UPdIn (space group P31m), neutral In-on-Pd antisite (next to 6 In and 3 U), 27-atom cell, from the pure elements by PET-OMat-S (machine-learned potential) -> formation energy 1.85 eV
Ba3Ti2MnO9 (space group P-3m1), neutral Li interstitial, 45-atom cell, from the pure elements by PBEsol -> formation energy 0.25 eV
Ag4SnSe5 (space group No. 87), V_Ag^0 defect, 40-atom host supercell, chemical potentials taken from the elemental phases by r2SCAN+SOC (remark: doubtful: it includes the strain energy of another functional's geometry) -> formation energy 0.61 eV
MgYAg6 (space group No. 12), V_Ag^0 defect (next to 8 Ag, 3 Mg and 1 Y), 32-atom host supercell, chemical potentials taken from the elemental phases by LDA (remark: doubtful: it includes the strain energy of another functional's geometry) -> formation energy 1.24 eV
MgRhIn2 (space group No. 63), Mg_Rh^0 defect, 24-atom host supercell, chemical potentials taken from the elemental phases by HSE06 (remark: doubtful: it includes the strain energy of another functional's geometry) -> formation energy 2.12 eV
Ti4AgIn3 (space group I4/mmm), neutral In vacancy (next to 4 In and 8 Ti), 32-atom cell, from the pure elements by HSE06 (remark: doubtful: it includes the strain energy of another functional's geometry) -> formation energy 2.58 eV
Rh3Bi2S2 (space group No. 199), H_i^0 defect, 28-atom host supercell, chemical potentials taken from the elemental phases by r2SCAN+D3(BJ)-ATM -> formation energy 0.41 eV
Mg2TaAlB8 (space group No. 191), V_Ta^0 defect, 48-atom host supercell, chemical potentials taken from the elemental phases by PET-OMAD-S (machine-learned potential) -> formation energy 3.94 eV
LaIr3Zn2 (space group No. 191), V_Ir^0 defect, 36-atom host supercell, chemical potentials taken from the elemental phases by vdW-DF-C09 (remark: doubtful: it includes the strain energy of another functional's geometry) -> formation energy 1.53 eV
BaRhAl6 (space group No. 123), Rh_Al^0 defect (next to 5 Al), 32-atom host supercell, chemical potentials taken from the elemental phases by PET-MAD-S 1.6 (machine-learned potential) -> formation energy -0.93 eV
PtCu6 (space group I4/mmm), neutral Pt vacancy, 35-atom cell, Pt-rich by r2SCAN -> formation energy 1.58 eV
BaRu2Ge2 (space group No. 70), Ru_i^0 defect, 30-atom host supercell, chemical potentials taken from the elemental phases by PET-MAD-S 1.6 (machine-learned potential) -> formation energy 2.61 eV